Q: What does r2SCAN+rVV10//rev-vdW-DF2 give for the reaction Si3H8* → SiH3SiH2* + SiH3* on Ru/Si-terminated CsCl-type RuSi(110) precovered with 7.2 Cl per nm² (0.97 nm² cell) (remark: the same calculation in rev-vdW-DF2 missed its lab check on clean surfaces' barriers; the surface itself rearranges; the layer rearranges into a higher form than its reference, and a lower one may exist; it may split as it lands; only an estimate, as no saddle converged)?
A: The transition-state energy relative to the adsorbed reactant is 0.68 eV.

Task: estimate the DFT-PBEsol result for Ti substituting for Al at the coincidence interface of NiAl(110) with Ta-terminated WC-type TaN(0001) (one impurity atom per 1.51 nm², near-coincidence match of 13:20 surface cells, in-plane rotation 16.1°, misfit accommodated by straining TaN 1.5% and -0.6%) (remark: the same calculation in r2SCAN missed its lab check; an idealized interface, with no sites tried inside the TaN; the conductor would break within itself first).
Answer: Rice-Wang change in work of separation per solute atom, solute on the NiAl fracture surface (negative if embrittling) -0.06 eV

Q: What does r2SCAN+rVV10 give for a cell of 16 CaO formula units in the NaCl structure with 1 Zn substituting for Ca (I4mm symmetry, under stress-free conditions) (remark: not checked against measurements; functionals give different space groups)?
A: The normalised weight w_O at the valence band edge is 0.98 and the Ca-projected weight of the conduction band edge is 0.96.

Q: What does HSE06 on r2SCAN geometries give for an O atom (bonded to 1 In and 2 Ga; 3.41 Å from the defect) at interstitial H (charge -1; as a hydroxyl; nearest metals Zn at 2.3 Å, Zn at 2.4 Å, Ga at 2.6 Å, Zn at 2.8 Å and Ga at 3.1 Å) in amorphous 1:2:1 indium-gallium-zinc oxide (remark: such values missed their lab check; a learned potential made the glass; metals trap two of the electrons, and in HSE06 such forms are almost never as stable as charge +1)?
A: The ¹⁷O C_Q is 6.31 MHz.

Q: What does PBEsol on HSE06 geometries give for a Fe atom occupying an Al lattice site in AlN (charge 0, spin 5/2, about C3v symmetry, nucleus: N with 4 Al at 1.89 to 1.90 Å, 3.07 Å from the atom with the most spin)?
A: The ¹⁴N isotropic hyperfine coupling constant is 0.26 MHz, the ¹⁴N anisotropic hyperfine constant b (A∥ = a + 2b) is 0.25 MHz, the quadrupolar coupling constant C_Q for nitrogen-14 is 0.01 MHz and the net unpaired spin inside the atomic Voronoi polyhedron is 0.012 electrons.

Q: What does r2SCAN+rVV10 give for the reaction C=C + HCl → C(Cl)-CH of one molecule with one C=C bond in amorphous carbon hydrogenated to 36 at.% H (model composition C96H54) (at one 1.34 Å bond picked for a low transition state, with the attacked C bonded to 3 C, and the double bond's other C to 1 H and 2 C at angles of 110° and 126° to the bond, with the molecule beside it, before it reacts) (remark: the glass is a bond-switching model)?
A: The net charge on the attacked C by Bader partitioning is -0.17 e, the Bader charge of the other carbon atom of the double bond is 0.01 e, the Bader effective charge of the Cl atom originating from the molecule is -0.41 e and the atoms-in-molecules (AIM) net charge of the transferred hydrogen is 0.34 e.

Q: What does DFT-r2SCAN give for a suspended (111)-oriented film, 0.76 nm in thickness, of CoSi [P213, cubic] (non-symmetric slab of 12 atomic layers, top terminated by Co at 0.71 Å above the next Si plane, ordered O adsorbate layer at 3 atoms/nm² on that face) (remark: this method missed its lab check on elements' work functions; magnetic here, unlike the bulk, perhaps spuriously)?
A: The (Φ_top + Φ_bottom)/2 is 4.95 eV.

Q: What does DFT-r2SCAN give for a Ga atom (neighbours O at 1.86, 1.93, 2.01 and 2.02 Å; H at 1.64 Å; nearest metal Zn at 3.11 Å; 1.64 Å from the defect) at interstitial H (charge -1; as H on metal; nearest metals Ga at 1.6 Å, In at 2.2 Å, Zn at 2.6 Å, Zn at 2.7 Å and Ga at 3.6 Å) in amorphous 1:1:2 indium-gallium-zinc oxide (remark: such values missed their lab check; a learned potential made the glass; usually not the lowest form at this charge; includes a lasting rearrangement of the glass)?
A: The quadrupole interaction constant C_Q of the ⁷¹Ga nucleus is -16.4 MHz and the quadrupolar asymmetry parameter η_Q is 0.46.